DFT results

compound	symmetry	system	method	remark	highest-frequency Γ mode without LO–TO splitting [cm⁻¹]
CaAl2Ge2	P-3m1	on the lattice of YAl2Ge2	r2SCAN	without LO-TO splitting	319
Cd₂SiTe₄	I-42m	fixed Mg₂SiTe₄ cell	GAM	without LO-TO splitting	354
TeSe₂	C2/m	uniaxially strained by +1% along [001]	rVV10	without LO-TO splitting	172
HfSnSe₂Te₂	P-3m1	-	r2SCAN+D3(BJ)	without LO-TO splitting	245
LaPd2Ga	R-3m	-	PBEsol	without LO-TO splitting	197
Ti₃Li	P4/mmm	-	PBEsol	without LO-TO splitting	333
TiMo2CN2	Cm	-	SevenNet-l3i5 (machine-learned potential)	without LO-TO splitting	629
RaGaO₆I	P312	-	r2SCAN	without LO-TO splitting	706